First-principles data

* Bi<sub>2</sub>OS<sub>2</sub> (P4/nmm), biaxial ε<sub>∥</sub> = -1.5%, (001) plane: rev-vdW-DF2 electron effective mass 0.22 m₀
* LuOH (F-43m): PBEsol formation energy -2.32 eV per atom
* Rh<sub>4</sub>CuNiAl<sub>6</sub> (C2/m): r²SCAN Debye temperature (elastic) 439.6 K
* PbMg<sub>2</sub>ZnSe<sub>4</sub> (Pm), at the lattice parameters of PbCd<sub>2</sub>ZnSe<sub>4</sub>: r²SCAN mean nearest-neighbor separation 2.587 Å, average of the 4 shortest interatomic distances from the Mg site 2.650 Å
* 2H-WSe2 (P63/mmc), +1.12% shear strain between [1-100] and [11-20]: GFN1-xTB (tight binding) (remark: doubtful) electron effective mass 0.57 m₀
* ilmenite-type ZnGeO3 (R-3), +3% shear strain between [1-100] and [0001]: rigid-ion Morse (force field) E(ε) − E(0) 1.529 meV atom⁻¹, tangential stress 1.658 GPa
* GeWS<sub>2</sub>Se<sub>2</sub> (C2/m): LDA calculated E<sub>g</sub> 0.00 eV
* In<sub>2</sub>Sc<sub>3</sub>Ga<sub>2</sub>P<sub>7</sub> (I4mm): r²SCAN volumetric mass density 4.473 g/cm3, mean nearest-neighbor separation 2.621 Å, cell length a 3.750 Å, c 38.06 Å, average of the 6 shortest interatomic distances from the P site 2.675 Å
* LaSiO (R-3m): PBEsol electron effective mass 0.32 m₀
* Rh<sub>3</sub>Zn<sub>2</sub>Sb (P-3m1), under uniaxial strain of -1.6% in the [11-20] direction: r²SCAN (remark: doubtful: the k-mesh, or the interpolation on it, may be too coarse) E(ε) − E(0) -1.163 meV atom⁻¹, σ<sub>uniaxial</sub> (tensile > 0) 0.283 GPa
* COSe (R3m): HSE06+D3 calculated minimum direct band gap 5.480 eV, harmonic mean of the directional hole effective masses 2.770 m₀
* TlCuO (P2<sub>1</sub>/m): LDA DOS within ~0.4 eV of E<sub>F</sub> 0.193 states/eV per atom